| Crystal | Case | Functional | Remark | d_int (last cation plane of the film to first plane of the electrode) [Å] | First-layer buckling of the electrode [Å] | Q_Bader/A of the electrode's nearer half [e/nm²] | Average net Bader charge of the outermost O in the film [e] | Greatest out-of-plane protrusion of the film's O atoms past its interfacial cation layer [Å] |
|---|---|---|---|---|---|---|---|---|
| a shorted capacitor of polar (Pca21) Hf0.5Zr0.5O2 (111) between Pt(111) electrodes | 6 cation planes thick, ordered alloy, fcc Pt strained to fit the film, abrupt single-domain model, polarization counted from cubic fluorite, with 1/2 O added and 1/2 H added for each outermost cation at its top interface, polarized away from the top interface, at the interface that the polarization points toward | r2SCAN+rVV10 | not checked against measurements; an electrode reconstructed | 2.78 | 0.26 | -1.51 | -1.23 | 0.83 |
| short-circuited Mo(110)/Hf0.5Zr0.5O2(001)/Mo(110) capacitor with a polar Pca2_1 film | 8 cation planes thick, ordered alloy, bcc Mo strained to fit the film, abrupt single-domain model, polarization counted from cubic fluorite, with Ru in place of the metal of the electrode's first plane at its top interface, polarized away from the top interface, at the interface that the polarization points toward | r2SCAN+rVV10 | not checked against measurements; the film reconstructed here | 2.58 | 0.30 | 0.53 | -1.26 | 1.09 |